Mo7Nb9 (Pm-3m), Pb substituting for Mo (site 2 of 3), 1 in 14 by rev-vdW-DF2 (remark: doubtful: it includes the strain energy of another functional's geometry) -> energy of substitution 1.94 eV
kagome-staircase nickel orthovanadate, Zn substituting for vanadium, 1 in 4 by hybrid DFT (HSE06) (remark: doubtful: it includes the strain energy of another functional's geometry) -> energy of substitution 9.07 eV
silver dicyanamide (Pnma), Mo substituting for Ag, 1 in 8 by hybrid DFT (HSE06) (remark: doubtful: it includes the strain energy of another functional's geometry) -> energy of substitution 1.73 eV
CaGaZn3 (I4mm), Sn substituting for Ga, 1 in 5 by DFT (r2SCAN) -> energy of substitution 0.08 eV
CoGe2Ni7Si2 (Pm), Al substituting for Si (next to 10 Ni), 1 in 4 by DFT (r2SCAN) -> energy of substitution 0.02 eV
NbRu3 (I4/mmm), Mn substituting for Ru (site 2 of 2), 1 in 24 by DFT (r2SCAN) -> energy of substitution 0.01 eV
BeCdSe2 (I-42d), B substituting for Be, 1 in 8 by MACE-MPA-0 (machine-learned potential) -> energy of substitution 2.71 eV
ordered Sn0.375Ge0.375Si0.25 (Pmm2), Tl substituting for Sn (next to 4 Si), 1 in 12 by DFT (LDA) (remark: doubtful: it includes the strain energy of another functional's geometry) -> energy of substitution 0.73 eV